Calculated properties

When the initial uptake of tetrakis(dimethylamido)hafnium after the inhibitor aniline (100 Pa; a full layer wherever it stays) on bare tungsten(110) versus amorphous Ta2O5, OH coverage 4.7 nm⁻² (precursor at 10 Pa) is calculated with transition-state theory on optB88-vdW//r²SCAN+rVV10 (no better than guessing on published processes) (remark: r2SCAN+rVV10 missed its lab check on sticking probabilities; first steps on ideal surfaces, not a film's selectivity; one patch of a glass that a learned potential made; the slab has a lower form; this approach missed its lab check on selectivity; uptake on Ta2O5 is rough; uptake on W(110) is rough), the log10 of the uptake rate on W(110) over that on Ta2O5 (150 °C) is -4.1, the log10 of the uptake rate on W(110) over that on Ta2O5 (250 °C) is 12.4 and the log10 of the uptake rate on W(110) over that on Ta2O5 (350 °C) is 10.4.